formula & case & method & remark & result \\
\hline
SiO$_2$(101) (α-cristobalite, 4.9 single silanols/nm²) & band of the Si-O stretch of OH bonded to Si (mixed with the bend of OH bonded to Si; motion of the slab's own bonds; the lower in wavenumber of 2 such; 2 modes per cell) at the reacting site after the step O-H* + MoOCl4 → O-MoOCl3* + HCl, 1.6 nm² per periodic cell & rev-vdW-DF2 & the product may have lower forms & mean length of the stretching bonds 1.645 Å \\
β-Si$_3$N$_4$(0001) with 6.0 NH$_2$/nm² and 6.0 NH/nm² & band of the N-H stretch of hydrogen-bonded NH2 bonded to Hf and Si (one mode per cell) at the reacting site after the step N-HfCl2(NH2)* + NH3 → N-HfCl(NH2)2* + HCl (earlier: HfCl4 binds at N-H and loses Cl as HCl, then NH3 replaces the grafted group's Cl with NH2, releasing HCl), 1.5 nm² per periodic cell & r²SCAN+rVV10 & the product may have lower forms & mean length of the stretching bonds 1.036 Å; Cartesian force constant between the bond's two atoms (along the bond) 32.7 eV/Å²; hydrogen-bond length from H to N 2.01 Å \\